Simulation summary

According to rev-vdW-DF2, Sn3SO6 (Cmcm) has a mean electron mass of 0.75 electron masses.

According to r²SCAN+rVV10, tetragonal SnCdO2 (P4mm) has a mean electron mass of 0.37 electron masses.

At the GLLB-SC level, monoclinic WSSe (Cm) (+1.5% [010] uniaxial strain) shows a mean electron mass of 0.53 electron masses.

At the PBEsol+D3(BJ) level, AlB2N3 (P63/mmc) shows a mean electron mass of 0.69 electron masses.

At the RPBE level, B3ScAl2N6 (P31m) shows a mean electron mass of 0.82 electron masses.

At the GLLB-SC level, orthorhombic CuGaSiO4 (I2_12_12_1) (under 3 GPa pressure) shows a mean electron mass of 0.43 electron masses.

At the DFT-PBEsol level, Ti2ZrSnO8 (I-4) (-1.2% uniaxial strain along [001]) (remark: doubtful) shows a mean electron mass of 1.17 electron masses.

According to GLLB-SC, rhombohedral PbSnCl4 (R-3m) has a mean electron mass of 0.56 electron masses.

According to DFT-PBEsol, Cs6OCl4 (R-3c) (+2% uniaxial strain along [0001]) has a mean electron mass of 0.39 electron masses.

According to DFT (r2SCAN), rhombohedral LuIn2GaO6 (R3) has a mean electron mass of 0.26 electron masses.

At the DFT-PBEsol level, Na3Cl2Br (P-6m2) shows a mean electron mass of 0.37 electron masses.

At the DFT (r2SCAN) level, monoclinic K4AgAuP2 (Cm) shows a mean electron mass of 0.32 electron masses.

According to DFT (r2SCAN), rhombohedral La5YO9 (R3) ((0001)-plane biaxial strain: +3.6%) has a mean electron mass of 1.15 electron masses.

At the DFT-PBEsol level, Hf2ZrTiO8 (Cm) (-1.5% uniaxial strain along [001]) shows a mean electron mass of 1.00 electron masses.

At the DFT-PBE level, Cs2Pb2Cl3IBr2 (Pmm2) (-1% biaxial strain in the (001) plane) shows a mean electron mass of 0.26 electron masses.

According to RPBE, rhombohedral scandium aluminate (R3c) has a mean electron mass of 3.23 electron masses.

At the WC level, monoclinic RbK5I6 (C2/m) shows a mean electron mass of 0.32 electron masses.

According to rev-vdW-DF2, Sn2SbTaO6 (Amm2) has a mean electron mass of 0.42 electron masses.

At the DFT-PBEsol level, cubic perovskite cesium cadmium fluoride shows a mean electron mass of 0.40 electron masses.

At the DFT-PBE level, tetragonal ScYAl2O6 (P4/mmm) shows a mean electron mass of 0.72 electron masses.

According to r²SCAN+rVV10, tetragonal W3MoO12 (P4) ((001)-plane biaxial strain: -2%) (remark: doubtful) has a mean electron mass of 0.30 electron masses.

According to GFN1-xTB (tight binding), monoclinic GeSi3 (Cm) (under uniaxial strain of +2% in the [001] direction, other dimensions fixed) (remark: doubtful) has a mean electron mass of 0.35 electron masses.

At the PBE+D3(BJ) level, orthorhombic SnZrGe2O8 (Pmm2) shows a mean electron mass of 0.23 electron masses.

According to LAK, orthorhombic Tl2InI3 (Cmmm) (under 1.5 GPa pressure) has a mean electron mass of 0.27 electron masses.

According to PBE+D3, monoclinic HgCd3S3Te (Cm) (remark: doubtful: the gap is so narrow that the bands may be inverted) has a mean electron mass of 0.06 electron masses.

At the DFT-PBE level, tetragonal BVO4 (I-4) (remark: doubtful) shows a mean electron mass of 2.67 electron masses.

According to DFT-PBE, orthorhombic InAl3As3Sb (Ima2) (keeping the GaAl3As3Sb lattice) has a mean electron mass of 0.15 electron masses.

At the DFT-PBE level, monoclinic sodium carbonate ((010)-plane biaxial strain: +2%, cell clamped out of plane) shows a mean electron mass of 0.61 electron masses.

At the PBE+D3(BJ) level, monoclinic MoSSe (Cm) ((100)-plane biaxial strain: -1.2%) (remark: doubtful) shows a mean electron mass of 0.51 electron masses.

At the rev-vdW-DF2 level, monoclinic Ge4S2SeTe (Pm) (remark: doubtful) shows a mean electron mass of 0.24 electron masses.

At the DFT-PBEsol level, rhombohedral Sc3In2N5 (R-3m) ((0001)-plane biaxial strain: +3%, cell clamped out of plane) shows a mean electron mass of 0.64 electron masses.

According to DFT-PBEsol, Sr3HfTi2O9 (P4/mmm) (-1% biaxial strain in the (100) plane) has a mean electron mass of 0.60 electron masses.